Computed values

Within r²SCAN, Al9Ir2Sr (P6/mmm, No. 191) is found to have an electrons per atom (filled shells, Ir 5d) of 8.2, a band centre from the Fermi level (filled shells, Ir 5d) of -4.17 eV, an electrons per atom (filled shells, Al 3p) of 2.2 and a band centre from the Fermi level (filled shells, Al 3p) of -3.73 eV.

IrLaO6Ra2 (Fm-3m, No. 225) was studied in r²SCAN, where its states at the Fermi level per eV per atom of its element (Ra 6d) equals 0.060, its states at the Fermi level per eV per atom of its element (La 5d) equals 0.13, its states at the Fermi level per eV per atom of its element (La 4f) equals 0.043, its states at the Fermi level per eV per atom of its element (Ir 5d) equals 1.81 and its states at the Fermi level per eV per atom of its element (O 2p) equals 0.18.